Calculated properties

Within rev-vdW-DF2, Rh in place of one Al atom in the top plane of the Al/Sc-terminated Al3Sc(111) surface (Rh relaxes off the site) is found to have a Rh height above the topmost atoms of the clean surface of -1.04 Å, an off-site displacement of Rh of 2.01 Å, a distance from the rhodium atom to its nearest aluminum neighbor of 2.41 Å, an atoms-in-molecules (AIM) charge of rhodium of -2.85 e and a maximum host-atom displacement of 0.56 Å.

Within rev-vdW-DF2, Rh substituting for one Al atom at a depth of 4.3 Å in Al/Rh-terminated RhAl(110) is found to have a Rh height above the topmost atoms of the clean surface of -4.29 Å, an off-site displacement of Rh of 0.02 Å, a distance d(Rh–Rh) to the nearest Rh of 2.61 Å, a distance from the rhodium atom to its nearest aluminum neighbor of 2.94 Å, an atoms-in-molecules (AIM) charge of rhodium of -0.32 e and a maximum host-atom displacement of 0.09 Å.